DFT results

1. substitutional bromine impurity on a host site 4.0 Å below the stepped (321) face of molybdenum: rev-vdW-DF2 perpendicular height of bromine measured from the outermost atoms of the clean surface -3.97 angstrom, deviation of the bromine atom from the regular lattice position 0.09 angstrom, shortest Br–Mo distance 2.67 angstrom, net Bader charge of Br -0.62 e, maximum host-atom displacement Δr_max 0.09 angstrom
2. aqueous conversion of [CoCl3(H2O)3]⁻ (distorted octahedral, quartet) to [CoCl3(H2O)2]⁻ (trigonal bipyramidal, quartet), balancing H2O in the liquid state: LC-ωPBE-D3(BJ)/SMD//B3LYP-D4 with no outer waters (remark: not checked against measurements) Gibbs energy change under standard-state conditions at 25 °C -11.3 kJ mol⁻¹
3. [Ru(C₆H₄O₂)(OH)(H₂O)₃] in aqueous solution, octahedral, doublet, ligand bound by 2 phenolic O; ligand, in any protonation state: catecholate: B3LYP-D4/C-PCM with 12 explicit outer waters mean bond length from Ru to the ligand's phenolic O 2.018 Å, average ruthenium–hydroxide bond distance 1.984 angstrom, average Ru–O_w bond distance 2.124 angstrom, no. of H-bonds donated to outer H₂O 6, number of HOH···solute hydrogen bonds from the outer waters 6
4. MoCl₅ on AlN(0001) where each top Al atom carries either NH₂ (three in four) or NH₃ (one in four), coverage 1.00 per nm², reacted: split into MoNH2Cl4 (with NH2 from the surface, unbound) and Cl (on Al), 1 Mo-Cl bond opened: r2SCAN+rVV10 (remark: not checked against measurements; the slab has an unscreened polarization field; other products may be lower) E_ads for reactive adsorption from the gas phase (negative if exothermic) -1.63 eV
5. Ti(N(CH3)2)2Cp adsorbed on Si-terminated TiSi(210) (axes b < c < a): rev-vdW-DF2 adsorbate net charge from Bader charge analysis -0.08 e, Δφ on adsorption at 1.95 nm² per adsorbate -0.74 eV, highest harmonic vibrational frequency of the adsorbate 3165 cm^-1
6. free-standing (001) slab of tetragonal (P42/nmc) HfO₂ with 6 cation layers, Miller indices referred to a 3.6 × 3.6 × 5.2 Å cell, 1 H₂O adsorbed per 25 Å² surface cell on each side: one-shot HSE06 on r2SCAN+rVV10 orbitals and geometries (remark: not checked against measurements; the film left that phase as it relaxed, and what it became depends on the search; sensitive to the arrangement of H; the k-mesh can miss a band edge) IP (average of both sides) 7.87 eV, E_ea averaged over the two sides 1.71 eV, computed electronic band gap (counting any surface states) 6.15 eV
7. aqueous cleavage of the Si-N bond of Si(OPO(OH)2)(OH)2-NHSiH3 (a cluster model of nitride in phosphoric acid) by water, associative route in pure H₂O, 3 explicit waters in addition to the reactants: r2SCAN-D4/SMD//B3LYP-D4 (remark: this method missed its lab check; the change with temperature is unreliable; ωB97M-V's Si-N barriers are far below those from measured etch rates) log10 of the reaction rate per bond in 1/s from the Eyring equation for pure water at 80 °C 7.5, log10 of the reaction rate per bond in 1/s from the Eyring equation for pure water at 160 °C 8.3
8. gas-phase EI fragmentation Al(OSiH₃) + e⁻ → [SiH₃O]⁺ (rearrangement ion) + Al + 2e⁻: B2GP-PLYP-D3(BJ)//ωB97X-D3(BJ) (remark: not checked against measurements) thermodynamic energy threshold E_thr at 0 K 12.10 eV
9. V_OH defect (one H inside an O vacancy) in a-In-Ga-Zn-O with In:Ga:Zn = 3:1:1, +1 charge state, H–In bond lengths 1.83 Å and 2.09 Å, shortest H···O distance 2.42 Å: r2SCAN (remark: a learned potential made the glass; this method's wavenumbers just missed their lab check) highest harmonic vibrational frequency of H 1427 cm^-1, H Bader charge -0.41 e
10. one F atom replacing one O atom in a-InGaZnO₄, charge -1, as a fluoride ion, with two electrons trapped near it, with F bonded to Ga at 1.88 Å, In at 2.17 Å, In at 2.63 Å: r2SCAN (remark: a learned potential made the glass; in a larger cell the conduction band may take its electrons) highest harmonic vibrational frequency of the defect atoms (host fixed) 472 cm^-1, Bader charge on that F atom -0.80 e
11. Al2Sc in Fd-3m, Cl on Sc's site: RPBE + defect scattering theory (remark: not checked against measurements) dilute-limit defect resistivity per at.% 30.2 μΩ cm per at.%
12. a free-standing (210) film of 19 cation layers cut from rock salt (Fm-3m) MgO, bare: r2SCAN+rVV10 (remark: the same calculation in HSE06 missed its lab check; the k-mesh can miss a band edge) depth of the bulk valence band maximum below the average of the two surface vacuum levels 5.64 eV
13. interstitial-type O defect near the boundary of non-crystalline Al₂O₃ on non-crystalline InGaZn₄O₇, a-InGaZn₄O₇, distance to interface 2: 0.6 Å, bonded neighbors at q = 0: 1 In, 1 O, 1 Zn, at q = -2: 1 Al, 2 In, 1 Zn: HISS (remark: one site in one model; a metastable level in HSE06; not converged with the cell's size; the same calculation in HSE06 missed its lab check) E(-1/-2) − E_V, with E_V of amorphous InGaZn₄O₇ 1.91 eV
14. layer of adsorbed (CH₃)₃CN on silicon-terminated NbSi₂ (101̄2), periodic surface cell of 2.05 square nanometres: optB88-vdW//rev-vdW-DF2 (remark: not checked against measurements; lies above a mixture of thinner and denser layers in rev-vdW-DF2) integral formation energy per adsorbate at 3.4 nm⁻² coverage, vs. CH₄(g), NH₃(g) and H₂(g) 1.88 eV
15. a 2-atom Au cluster on bare TiC(100), lowest flat-lying form: r2SCAN+rVV10 shortest Au-Au distance in the cluster 2.70 angstrom, shortest adsorbate–C(surface) distance 2.22 angstrom, overall charge state of the cluster from Bader charge analysis -0.40 e, m_s of the cluster (Hirshfeld, net) 0.0 μ_B, cluster adhesion energy referenced to the unrelaxed gas-phase cluster in its supported shape (positive means bound) 3.28 eV
16. formation of adsorbed CH₃CHCH₂ from Ni(CH₂CHCH₂)* and H*, leaving Ni*, on Al/Ni-terminated NiAl(110): r2SCAN+rVV10//rev-vdW-DF2 (remark: the same calculation in rev-vdW-DF2 missed its lab check; the saddle is only one stage's, and another may be higher; DFT didn't follow the whole path) energy barrier measured from the isolated adsorbed reactants 1.24 eV
17. InP in F4̄3m, No. 216, under [100] uniaxial compressive stress: r2SCAN transverse strain perpendicular to the loading direction and to [010] at 12% compressive strain 4.7 %, transverse strain perpendicular to the loading direction and to [010] at 14% compressive strain 5.6 %, transverse strain perpendicular to the loading direction and to [010] at 16% compressive strain 6.5 %, transverse strain perpendicular to the loading direction and to [010] at 18% compressive strain 7.3 %, transverse strain perpendicular to the loading direction and to [010] at 20% compressive strain 8.2 %, transverse strain perpendicular to the loading direction and to [010] at 22% compressive strain 9.1 %
18. an O vacancy near the interface of SiO2 on Si0.5Ge0.5(001) strained to Si, 0.9 Å into the Si0.5Ge0.5 from interface 1, total charge 0, reaction: Si-Si + H2 → Si-H + H-Si: HISS (remark: one path at one site in one model; not checked against measurements) transition-state energy relative to the isolated neutral site and gas-phase H₂ 1.68 eV, E_FS − E(site⁰) − E(H₂, gas) -0.67 eV
19. CH₃C(C)C(CH₃)CO adsorbed on the Ru(101̄5) surface: r2SCAN+rVV10//rev-vdW-DF2 (remark: the same calculation in rev-vdW-DF2 missed its lab check) formation energy w.r.t. CH₄(g) + H₂O(g) + H₂(g) 4.56 eV
20. otherwise H-covered 4H-SiC(0001) with bilayer steps, reaction B(CH3)3(g) → B(CH3)2* + CH3* (dissociative adsorption) at two neighbouring atoms of a step's edge (bare C and bare C), 2.62 nm² cell: r2SCAN+rVV10 B-C bond length of the newly formed bond in the product 1.62 angstrom, length of the newly formed C-C bond in the product 1.56 angstrom
21. gas-phase dissociative ionization e⁻ + WO2(OMe) → WO(OMe)⁺ + O + 2 e⁻: CCSD(T)//ωB97X-D3(BJ) (remark: not checked against measurements; a ground state's spin is unsure) thermodynamic energy threshold E_thr at 0 K 14.97 eV
22. orthorhombic Hf0.5Zr0.5O2(100) on amorphous SiO2, O atom (bonded to 2 Zr at 2.03 to 2.09 Å and 1 Hf at 2.23 Å; 2.2 Å from the defect's centre; 2.8 Å into the orthorhombic Hf0.5Zr0.5O2 from the interface) at an O vacancy (charge +2; 1.8 Å into the orthorhombic Hf0.5Zr0.5O2 from the interface) in a stack: HSE06 ΔSCF (remark: atoms' shifts narrowly missed their lab check; one small model of the interface; the alloy is an ordered stand-in) ΔE_B(O 1s) relative to the same atom in the defect-free system 0.97 eV
23. *SiH₃OC(CF₃)(CHC(CF₃)(O)) dissociation to *hfac + *SiH₃ on Ir(211), hfac: hexafluoroacetylacetonate: rev-vdW-DF2 (remark: this method missed its lab check; it probably has a faster way to split; only an estimate, as no saddle converged; a reactant or product has no intact minimum; further bonds break past the saddle) E_TS − E_IS, with the adsorbed reactant as initial state 0.26 eV, apparent activation energy relative to the gas-phase reactant -2.40 eV
24. Si-N bond breaking by OH⁻(aq) in SiCN modeled as a Si(OH)₃-NHCH₃ cluster, 3 extra explicit H2O, [etchant] = 1 M, associative pathway: LC-ωPBE-D3(BJ)/SMD//B3LYP-D4 (remark: this method missed its lab check; the change with temperature is unreliable; ωB97M-V's Si-N barriers are far below those from measured etch rates) log10 of the Eyring rate constant per bond (s⁻¹) at 80 °C and 1 M etchant 3.9